With r²SCAN+rVV10, we obtain for the reaction O-H* + Hf(NO3)4 → O-Hf(NO3)3* + HNO3 at a full inhibitor layer of (dimethylamino)trimethylsilane (bound by SiMe3(NMe2) + H* → SiC3H9* + C2H7N; 2.5 per nm²), less one molecule per cell, on amorphous HfO2 with 6.7 OH/nm² (simulation cell cross-section 1.19 nm²) (remark: not checked against measurements; one patch of a glass that a learned potential made) an overall energy change of reaction from isolated reactants to isolated products of -1.35 eV.